Calculated properties

compound  space group  case  method  ionisation potential (IP) with the slab's exchange-correlation functional [eV]  χ (same functional as the slab calculation) [eV]
Ba3In2O5Cl2 (001) surface  I4/mmm  against: water  DFT (r2SCAN)  5.65  3.46